tetragonal ordered Sc0.75In0.25N in P4/mmm, no. 123 was studied in GW (G0W0@PBE), where its theoretical direct gap Eg,dir equals 1.267 eV.

Within MACE-MPA-0 (machine-learned potential), tetragonal CaAl2ZrO6 in P4/mmm, no. 123 is found to have an incompressibility of 189 GPa.